DFT results

(101) surface of α-cristobalite SiO₂ with 4.9 single Si-OH groups per nm², reaction Ru(PhEt)(Et-chd) → Ru(PhEt)* + Et-chd (with further changes of bonds; Ru(PhEt)(Et-chd) = (1-ethyl-1,4-cyclohexadiene)(ethylbenzene)ruthenium), 1.63 nm² cell / HSE06-D3(BJ)//r2SCAN+rVV10 (remark: not checked against measurements) / net reaction energy with reactants and products at infinite separation and the surface annealed 0.51 eV
Mo(110) (clean surface), reaction MoF6 → MoF5* + F* at a full inhibitor layer of butanethiol (bound by BuSH → C4H9S* + ½ H2; 5.9 per nm²), 1.54 nm² cell / r2SCAN+rVV10 (remark: not checked against measurements; the inhibitors move aside, over an unknown barrier) / adsorbed-product state energy with respect to the isolated reactants -1.55 eV
bare Rh(111), reaction Ru(EtCp)2 → Ru(EtCp)* + EtCp* (Ru(EtCp)2 = bis(ethylcyclopentadienyl)ruthenium) at a full inhibitor layer of aniline (bound by aniline → C6H6N* + ½ H2; 3.0 per nm²), 0.99 nm² cell / r2SCAN+rVV10 (remark: not checked against measurements; a product has no bond to the surface, and might desorb; r2SCAN+rVV10's magnetism here may be an artefact; the inhibitors move aside, over an unknown barrier) / adsorbed-product state energy with respect to the isolated reactants 1.59 eV
Si(100)-(2×1), with one H on each dimer atom, carrying the product of Si-H* + Ru(dmpd)2 → Si-Ru(dmpd)* + Hdmpd (with further changes of bonds), reaction RuH(dmpd)* + H2 → RuH2* + Hdmpd, 1.18 nm² cell / HSE06-D3(BJ)//r2SCAN+rVV10 with a ωB97M-V cluster correction (remark: not checked against measurements; other bonds change too; the precursor's own reaction is doubtful) / adsorbed-product state energy with respect to the isolated reactants -0.13 eV / net reaction energy with reactants and products at infinite separation 1.65 eV / E_des of the gaseous product 1.78 eV